Calculated properties

Task: estimate the MACE-MPA-0 (machine-learned potential) result for ordered Hf0.5Zr0.5Cl4 (P2) (remark: doubtful: it includes the strain energy of another functional's geometry).
Answer: alloy formation enthalpy from the P2/c parent compounds HfCl4 and ZrCl4 -1.535 meV per atom